Computed values

r2SCAN+rVV10 predicts that a free-standing (010) slab of polar orthorhombic (Pca21) Hf0.5Zr0.5O2 with 6 cation layers (polar axis c, Hf and Zr in alternate planes, 2×1 cell, bare, doped with 1 La for Hf and 1 interstitial H per 53 Å² cell, dopants in the second cation layer) (remark: not checked against measurements; the k-mesh can miss a band edge) has an ionization potential (IP) at the face nearest the dopants of 8.04 eV, an ionization energy at the surface far from the dopants of 8.07 eV, an electron affinity χ on the dopant side of 3.86 eV, an electron affinity (E_vac − EC), far face of 3.90 eV and a theoretical E_gap (counting any surface states) of 4.18 eV.

one-shot HSE06 on r2SCAN+rVV10 orbitals and geometries predicts that a free-standing (100) film of 8 cation layers cut from tetragonal (P42/nmc) Hf0.5Zr0.5O2 (indexed on a 3.6 × 3.6 × 5.2 Å cell, Hf and Zr in alternate planes, with 1 × (O added as a peroxide) on each face per 37 Å² cell) (remark: this method missed its lab check; it may have no barrier to the lower form; only metastable; the k-mesh can miss a band edge) has a bulk-referenced ionization potential on the side with the higher vacuum level of 7.73 eV and a bulk-based ionization potential (IP) of the surface with lower E_vac of 7.70 eV.

one-shot HSE06 on r2SCAN+rVV10 orbitals and geometries gives a freestanding (112)-oriented tetragonal HfO2 (P42/nmc) thin film with a thickness of 7 cation layers (hkl relative to a 3.6 Å × 3.6 Å × 5.2 Å cell, unpassivated) (remark: this method missed its lab check; the k-mesh can miss a band edge) an ionisation potential from the bulk valence band maximum averaged over the two faces of 7.93 eV.

r2SCAN+rVV10 predicts that a free-standing (010) slab of polar orthorhombic (Pca21) ZrO2 with 6 cation layers (polarization ∥ c, clean 2 × 1 supercell (54 Å²), 1 Si in place of Zr, middle layers) (remark: not checked against measurements; the k-mesh can miss a band edge) has a surface ionization potential on the side where the vacuum level lies higher of 8.04 eV, an E_vac − E_VBM at the surface with the lower E_vac of 7.95 eV, an EA (higher-vacuum-level surface) of 4.32 eV, a depth of the conduction band minimum below the lower of the two surface vacuum levels of 4.23 eV and a theoretical E_gap (counting any surface states) of 3.72 eV.

one-shot HSE06 on r2SCAN+rVV10 orbitals and geometries predicts that an m-HfO2 (-111) slab in vacuum (P21/c, 6 cation layers) (Y-doped in the first subsurface cation layer, 2 Y on Hf sites and 1 oxygen vacancy per 44 Å², unpassivated) (remark: not checked against measurements; includes a move of the O vacancy to the surface; the k-mesh can miss a band edge) has an ionization potential (IP) at the face nearest the dopants of 6.75 eV, an ionization energy at the surface far from the dopants of 7.59 eV, an electron affinity χ on the dopant side of 1.62 eV, an electron affinity (E_vac − EC), far face of 2.46 eV and a theoretical E_gap (counting any surface states) of 5.13 eV.